Simulation summary

rock-salt CaTe (space group Fm$\bar{3}$m) by the RPA on formation and cohesion (on r2SCAN's orbitals) => compound formation energy from RPA total energies -1.89 eV/atom, cohesive energy E$_{coh}$ from ACFDT-RPA 3.77 eV/atom [measured: formation enthalpy = -63 kcal/mol, cohesive energy = 662 kJ/mol (heats of formation)]
orthorhombic GePd$_{3}$Sr$_{4}$ (space group Pmm2) by DFT-r2SCAN => heat of formation -0.6 eV/atom
LaBi3Ni4O12 (space group P1) by r2SCANh => calculated minimum vertical gap between the valence and conduction bands 0.99 eV, D$_{calc}$ 8.79 g cm⁻³, ΔE vs. competing phases 59 meV/atom
cubic BiLiPt (space group F$\bar{4}$3m) by derived from the RPA on a second structure type (on r2SCAN's orbitals) => abs(ΔE$_{RPA}$) vs. the PbFCl-type phase 27 meV/atom